Calculations on atomic oxygen bound to Rh(111) in the presence of 1.9 preadsorbed Cp ligands per nm² (A = 1.57 nm²) with rev-vdW-DF2 yield a nearest surface Rh distance from adsorbate O of 2.01 Å.